Simulation summary

transition-state theory on rev-vdW-DF2//r²SCAN+rVV10 gives the reaction Ru(tmm)(CO)3 → Ru(tmm)(CO)2* + CO (Ru(tmm)(CO)3 = tricarbonyl(trimethylenemethane)ruthenium) at a full inhibitor layer of aniline (bound by aniline → aniline*; 3.3 per nm²), less one molecule per cell, on amorphous HfO<sub>2</sub> surface with 6.7 F atoms per nm² (in-plane cell area 1.19 nm², pressure of the gas 10 Pa) (remark: not checked against measurements; one patch of a glass that a learned potential made; the slab has a lower form; with estimated vibrations) a log10 of the net turnover frequency in s⁻¹ at 150 °C, neglecting competing reactions of -17.5, a log10 of the net turnover frequency in s⁻¹ at 250 °C, neglecting competing reactions of -14.4 and a log10 of the net turnover frequency in s⁻¹ at 350 °C, neglecting competing reactions of -12.2.